Simulation summary

hydrogen-passivated Ge(100)-2×1 surface with a single H on every dimer atom, surface Ge atom (bonded to H and 2 Ge, and to C of the adsorbate; 0.1 Å above the adsorbate-free surface's top heavy atom) beside reacted GaMe3 (split into C2H6Ga (on Ge) and CH3 (on Ge)), θ = 0.78 nm⁻² by r2SCAN ΔSCF on r2SCAN+rVV10 geometries (remark: its lab check passed, but had no case like this; a 3p hole stands in for the 3d one; other products may be lower) => Ge 3d5/2 core-level binding energy (CLBE, from the surface's pre-adsorption vacuum level, aligned to one measured peak) 34.08 eV, ΔEB(Ge 3d5/2) relative to the substrate line 0.42 eV, initial-state Ge 3d5/2 chemical shift referenced to the substrate signal 0.04 eV, Ge 3d5/2 core-level shift from the substrate line (final-state part only) 0.38 eV